HfZrMnSi2 [C2/m]; r²SCAN; density of states N(E) averaged over approximately EF ± 0.4 eV: 0.661 states/eV per atom; G_VRH: 98.29 GPa; VRH Young's modulus: 246.8 GPa; Poisson's ratio νH in the Hill approximation: 0.255; longitudinal acoustic velocity (polycrystalline average): 6.146 km s⁻¹; aggregate shear-wave velocity VS: 3.523 km s⁻¹
trigonal Cu4Ba3P4 [P-3m1, #164], neutral phosphorus vacancy (VP) (4-fold site), simulation box of 33 atoms; r²SCAN; density of states N(E) averaged over approximately EF ± 0.4 eV: 0.282 states/eV per atom
tetragonal GaRh6Hf [P4/mmm, #123], neutral oxygen interstitial (O_i), simulation box of 32 atoms; HSE06; density of states N(E) averaged over approximately EF ± 0.4 eV: 0.433 states/eV per atom
hexagonal Mn5HfO6 [P-6, #174]; r²SCAN (remark: not the ground state); density of states N(E) averaged over approximately EF ± 0.4 eV: 0.265 states/eV per atom; electron spin polarization in an energy window around EF: -89.57 %; maximum local spin moment: 4.397 μ_B; HfO–MnO mixing energy (P-62m endmembers as reference): -116.3 meV per atom